Computed values

## Fe(SO4)F in P-1
r2SCAN+U results
shear modulus: 34.5 GPa
Young's modulus of elasticity: 85.7 GPa
Poisson ratio: 0.24
crystallographic density D_x: 3.33 g/cm3
bulk modulus B: 51.6 GPa
universal elastic anisotropy (A_U): 2.7